DFT (PBE) gives Ce3Ga [Pm-3m, No. 221] (at p = 1 GPa) a DOS near EF (about ±0.2 eV) of 2.891 states/eV per atom and a mean magnitude of the group velocity on the Fermi surface of 1.220 10⁵ m/s. r2SCAN meta-GGA predicts that TaSi3C4 [P3m1, No. 156] (+1.6% [0001] uniaxial strain) has a DOS near EF (about ±0.2 eV) of 0.309 states/eV per atom. LAK predicts that WMoGe2Si2 [P4mm, No. 99] has a DOS near EF (about ±0.2 eV) of 0.076 states/eV per atom. WC gives Ba2CaOsO6 [Fm-3m, No. 225] (under biaxial strain of +1% in the (111) plane, other dimensions fixed) (remark: not the ground state) a DOS near EF (about ±0.2 eV) of 0.536 states/eV per atom, a spin polarization P close to the Fermi level of 59.01 % and a largest atomic spin magnetic moment of 0.937 Bohr magnetons. DFT (PBE) predicts that a 2D sheet of VCl3 (vanadium(III) chloride) (strained +1.2% along both in-plane axes) has a DOS near EF (about ±0.2 eV) of 0.768 states/eV per atom, a spin polarization P close to the Fermi level of 100 %, a largest atomic spin magnetic moment of 1.918 Bohr magnetons, an energy difference ΔE with respect to the unstrained lattice of 0.171 meV per atom and an average in-plane stress σ2D (+ tensile, − compressive) of 0.412 N/m. DFT (PBE) predicts that Cd5Sn [R32, No. 155] has a DOS near EF (about ±0.2 eV) of 0.419 states/eV per atom. r2SCAN+rVV10 gives ScHfSi [P63/mmc, No. 194] a DOS near EF (about ±0.2 eV) of 0.949 states/eV per atom. PBE+D3(BJ) gives CdI2-type titanium ditelluride a DOS near EF (about ±0.2 eV) of 0.473 states/eV per atom and a mean magnitude of the group velocity on the Fermi surface of 4.579 10⁵ m/s. revPBE+D3(BJ) gives InSb (indium antimonide) [Pmmn, No. 59] (biaxial ε∥ = +0.5%, (100) plane) a DOS near EF (about ±0.2 eV) of 0.573 states/eV per atom, a mean magnitude of the group velocity on the Fermi surface of 8.259 10⁵ m/s, an energy difference ΔE with respect to the unstrained lattice of 0.402 meV per atom and an avg. in-plane stress (+ = tension) of 0.405 GPa. DFT (PBE) predicts that a 2D sheet of HfVSe4 has a DOS near EF (about ±0.2 eV) of 0.424 states/eV per atom, a spin polarization P close to the Fermi level of 75.03 % and a largest atomic spin magnetic moment of 1.209 Bohr magnetons. DFT (PBE) predicts that Mo2PtAg [Pmm2] (-2% uniaxial strain along [001]) has a DOS near EF (about ±0.2 eV) of 0.642 states/eV per atom, a mean magnitude of the group velocity on the Fermi surface of 3.566 10⁵ m/s, an energy difference ΔE with respect to the unstrained lattice of 5.978 meV per atom and a uniaxial stress σ (positive in tension) of -6.118 GPa. GFN1-xTB (tight binding) predicts that ordered Si0.5Ge0.5 [P63/mmc, No. 194] has a DOS near EF (about ±0.2 eV) of 0.460 states/eV per atom, a mean magnitude of the group velocity on the Fermi surface of 6.459 10⁵ m/s, an arithmetic mean of the Voigt and Reuss shear moduli of 35.18 GPa, an E_Hill of 94.90 GPa and a total-energy difference E − E_R-3m of 386.6 meV per atom. DFT (PBEsol) gives BaPbZrNbO6 [Pmm2] a DOS near EF (about ±0.2 eV) of 0.288 states/eV per atom. DFT-LDA gives AgCuAl6 [P4/mmm, No. 123] (biaxial ε∥ = +0.8%, (001) plane) a DOS near EF (about ±0.2 eV) of 0.361 states/eV per atom, an energy difference ΔE with respect to the unstrained lattice of 1.085 meV per atom and an avg. in-plane stress (+ = tension) of 1.481 GPa. r2SCAN meta-GGA gives Si3CSn2 [P3m1, No. 156] (remark: doubtful: the average over energy may be far from the value at the Fermi level itself, and can even change the other way) a DOS near EF (about ±0.2 eV) of 0.097 states/eV per atom. DFT (PBE) gives EuFe2PAs [I4mm, No. 107] (uniaxially strained by -2.4% along [100], zero transverse strain) (remark: doubtful) a DOS near EF (about ±0.2 eV) of 0.883 states/eV per atom and a spin polarization P close to the Fermi level of 37.89 %. DFT (PBEsol) gives ThSbSe [P4/nmm, No. 129] (at the lattice parameters of ThSbTe) a DOS near EF (about ±0.2 eV) of 0.501 states/eV per atom, an arithmetic mean of the Voigt and Reuss shear moduli of 28.25 GPa, an E_Hill of 71.79 GPa, a single-crystal elastic constant C11 of 81.28 GPa, a single-crystal elastic constant C12 of 45.24 GPa and a single-crystal elastic constant C13 of 29.38 GPa. DFT (PBE) predicts that MoPdSi [F-43m, No. 216] has a DOS near EF (about ±0.2 eV) of 0.748 states/eV per atom, a mean magnitude of the group velocity on the Fermi surface of 1.934 10⁵ m/s, a spin polarization P close to the Fermi level of 52.20 %, a single-crystal elastic constant C11 of 148.2 GPa, a single-crystal elastic constant C12 of 159.9 GPa and a single-crystal elastic constant C44 of 16.05 GPa. DFT-LDA gives Ru3Cu [Pmm2] a DOS near EF (about ±0.2 eV) of 1.141 states/eV per atom and a mean magnitude of the group velocity on the Fermi surface of 2.980 10⁵ m/s. DFT (PBEsol) predicts that Nb3CN [R3m, No. 160] has a DOS near EF (about ±0.2 eV) of 0.542 states/eV per atom, a polarization-averaged intraband plasma energy of 5.277 eV, an intraband plasma energy for polarisation parallel to the basal plane of 5.258 eV, an ωp ∥ c of 5.317 eV, a ρ0λ averaged over transport directions of 8.701 10⁻¹⁶ Ω m² and a ρλ perpendicular to the c-axis of 8.415 10⁻¹⁶ Ω m². DFT (PBEsol) gives α-zirconium (+1% [11-20] uniaxial strain) a DOS near EF (about ±0.2 eV) of 1.027 states/eV per atom, a mean magnitude of the group velocity on the Fermi surface of 3.326 10⁵ m/s, an energy difference ΔE with respect to the unstrained lattice of 0.554 meV per atom and a uniaxial stress σ (positive in tension) of 0.835 GPa. DFT (PBEsol) predicts that WRu3N4 [P-3m1, No. 164] (at the lattice parameters of WMo3N4) has a DOS near EF (about ±0.2 eV) of 0.903 states/eV per atom. r2SCAN meta-GGA gives ordered W0.25Mo0.75N [P2/m, No. 10] a DOS near EF (about ±0.2 eV) of 0.422 states/eV per atom. PBE+D3 predicts that ordered CdS0.5Se0.5 [R-3m, No. 166] (biaxial ε∥ = -0.8%, (0001) plane) (remark: doubtful: the average over energy may be far from the value at the Fermi level itself, and can even change the other way) has a DOS near EF (about ±0.2 eV) of 0.109 states/eV per atom.